Simulation summary

(101)-oriented NbPd$_{2}$Al$_{3}$ surface (P4/mmm), film 5.6 angstroms in thickness / DFT-PBEsol / specific surface energy: 1.92 J/m²
(010)-oriented Ta$_{10}$Nb$_{3}$ surface (P$\bar{1}$), film 5.4 angstroms in thickness / DFT-HSE06 / computed band gap E$_{g}$: 0.00 eV
(101)-oriented MgY$_{8}$S$_{4}$ surface (I4/m), film 3.7 angstroms in thickness / DFT-r2SCAN / computed band gap E$_{g}$: 0.00 eV
tin ditelluride (P$\bar{3}$m1) / optPBE-vdW / formation energy from the elements: -0.12 eV/atom
(010)-oriented Fe$_{2}$Nb$_{2}$O$_{7}$ surface (C2/m), film 8.1 angstroms in thickness / HSEsol (remark: doubtful: this k-mesh is coarse for a metal) / E$_{vac}$ − E$_{VBM}$: 6.13 eV
HfPd9Sn2 (P4/mmm) / DFT-r2SCAN / unit-cell edge length a: 3.994 angstrom / lattice parameter c: 11.99 angstrom
VPt$_{14}$Zn (P4/mmm), neutral O$_\text{i}$, supercell of 32 atoms / DFT-PBEsol / mean density of states in a window of roughly ±0.4 eV centred on E$_{F}$: 1.008 states/eV per atom
Cd3Zn2SeTe4 (R3m) / DFT-r2SCAN / conduction-band effective mass: 0.10 m0
(010)-oriented Sc$_{2}$CoSiGe surface (C2/m), film 7.8 angstroms in thickness / GAM / work function Φ: 3.80 eV
hafnium tungstate (P$\bar{3}$m1), freestanding sheet, 3-layer / TASK / CBM depth below vacuum: 4.72 eV
(001)-oriented Zr$_{4}$CuSe$_{4}$S$_{4}$ surface (F$\bar{4}$3m), film 15.6 angstroms in thickness / HSEsol / mean density of states in a window of roughly ±0.2 eV centred on E$_{F}$: 0.204 states/eV per atom
Ba3Fe2O5Te (P4/mmm), neutral Ba interstitial, 33-atom cell / DFT-r2SCAN (remark: not the ground state) / displacement d$_{max}$ of the most displaced host atom: 1.441 angstrom
Ta2FeIr2NiZn2 (P-4m2), neutral Zn-on-Ta antisite, 32-atom cell / DFT-r2SCAN / mean density of states in a window of roughly ±0.4 eV centred on E$_{F}$: 0.408 states/eV per atom / electron spin polarization in an energy window around E$_{F}$: -6.71 % / net spin magnetisation per cell: 4.841 Bohr magnetons / largest local spin magnetic moment μ$_{spin}$: 2.186 Bohr magnetons
Rh$_{2}$Sn$_{3}$Pb (Fmm2) / DFT-HSE06 / V/N: 20.0 Å^3/atom
antifluorite magnesium germanide, Lu$_\text{Mg}$, substitution level 1/32 / DFT-r2SCAN / energy of substitution: -0.13 eV
CdSnS$_{2}$ (P6$_{3}$mc) / DFT-r2SCAN / V/N: 26.7 Å^3/atom